{"formula": "BiSnAu3Sb", "sg": "Cmcm", "xc": "HISS", "remark": "doubtful: the cell and its end members may not have kept one structure", "energy of mixing from Au3SnSb2 and Au3SnBi2 in the I4/mmm structure [meV/atom]": 3.958}